First-principles data

According to LAK + Landauer transport, the W-decorated Σ7(321)/[-111] STGB in bcc-Mo (Mo-site substitution, solute areal density 1.08 nm⁻²) (remark: the same calculation in r2SCAN missed its lab check on pure metals' clean boundaries; the solute hardly binds there; the solute's site lies off the boundary plane; may not be converged) has an added area-specific resistance vs. the undoped boundary of 0.018 fΩ m², a RA product of 0.820 fΩ m², a mean electron reflection probability of 48.4 % and an areal Landauer conductance of 0.5911 ×10¹⁵ S/m². According to LAK + Landauer transport, the Σ5 (310)[001] symmetric tilt GB in CsCl-type NiAl with Ag on Al sites (solute coverage 3.86 atoms/nm²) (remark: the same calculation in r2SCAN missed its lab check on pure metals' clean boundaries; the solute changed the boundary's structure; may not be converged) has an added area-specific resistance vs. the undoped boundary of 0.12 fΩ m², a RA product of 0.715 fΩ m², a mean electron reflection probability of 41.6 % and an areal Landauer conductance of 0.5823 ×10¹⁵ S/m². According to LAK + Landauer transport, the carbon-containing 86° asymmetric GB with boundary planes (8 -9 1 5) and (4 -3 -1 -15) in hcp ruthenium (lowest arrangement found, 1.93 solute atoms per nm²) (remark: the same calculation in r2SCAN missed its lab check on pure metals' clean boundaries) has an added area-specific resistance vs. the undoped boundary of 0.012 fΩ m², a RA product of 0.834 fΩ m², an average electron reflection coefficient, incident from the (8 -9 1 5) grain of 54.9 %, an average electron reflection coefficient, incident from the (4 -3 -1 -15) grain of 60.8 % and an areal Landauer conductance of 0.6934 ×10¹⁵ S/m². At the LAK + Landauer transport level, Mo substituting for Al at the Σ5 (210)[001] symmetric tilt grain boundary in L12 Al3Sc (0.89 solute atoms per nm²) (remark: the same calculation in r2SCAN missed its lab check on pure metals' clean boundaries; may not be converged) shows an added area-specific resistance vs. the undoped boundary of 0.56 fΩ m², a RA product of 2.12 fΩ m², a mean electron reflection probability of 54.9 % and an areal Landauer conductance of 0.2590 ×10¹⁵ S/m². At the PBEsol + Landauer transport level, Cl substituting for Ti at the (131) twin boundary in C54 TiSi2 (1.37 solute atoms per nm², with a the shortest axis and c the longest) (remark: the same calculation in r2SCAN missed its lab check on pure metals' clean boundaries; may not be converged) shows an added area-specific resistance vs. the undoped boundary of 0.020 fΩ m², a RA product of 1.94 fΩ m², a mean electron reflection probability of 54.7 % and an areal Landauer conductance of 0.2820 ×10¹⁵ S/m². At the PBEsol + Landauer transport level, a RuAl bicrystal (CsCl structure type) with Ru atoms replaced by S at its Σ9 (221)[1-10] symmetric tilt boundary (solute coverage 1.25 atoms/nm²) (remark: the same calculation in r2SCAN missed its lab check on pure metals' clean boundaries; may not be converged) shows an added area-specific resistance vs. the undoped boundary of 0.235 fΩ m², a RA product of 1.05 fΩ m², a mean electron reflection probability of 59.2 % and an areal Landauer conductance of 0.5618 ×10¹⁵ S/m². According to PBEsol + Landauer transport, Mg-doped Σ5 (310)[001] symmetric tilt grain boundary in fcc Cu (Cu-site substitution, solute areal density 4.95 nm⁻²) (remark: the same calculation in r2SCAN missed its lab check on pure metals' clean boundaries; may not be converged) has an added area-specific resistance vs. the undoped boundary of 0 fΩ m², a RA product of 0.151 fΩ m², a mean electron reflection probability of 14.8 % and an areal Landauer conductance of 0.9781 ×10¹⁵ S/m². According to LAK + Landauer transport, Zn-decorated Σ11 (113)[1-10] STGB of FCC Rh (Rh-site substitution, solute areal density 1.19 nm⁻²) (remark: the same calculation in r2SCAN missed its lab check on pure metals' clean boundaries; may not be converged) has an added area-specific resistance vs. the undoped boundary of 0.046 fΩ m², a RA product of 0.233 fΩ m², a mean electron reflection probability of 35.6 % and an areal Landauer conductance of 1.532 ×10¹⁵ S/m². According to LAK + Landauer transport, sulfur substituted for nickel at the (110) twin boundary in MnP-structured NiSi (solute coverage 1.47 atoms/nm²) (remark: the same calculation in r2SCAN missed its lab check on pure metals' clean boundaries; may not be converged) has an added area-specific resistance vs. the undoped boundary of 0.45 fΩ m², a RA product of 1.64 fΩ m², a mean electron reflection probability of 49.5 % and an areal Landauer conductance of 0.3022 ×10¹⁵ S/m².